CsCl-type RhHf was studied in HSE06, where its theoretical VBM–CBM gap equals 0.00 eV. Experiment gives RhHf (phase not stated) a band gap of 0 eV (a metal, no gap).